Calculated properties

Compound; Space group; Functional; ΔEf [eV/atom]
GaB₃N₂Sb₂; P3m1, #156; DFT (PBEsol); 0.4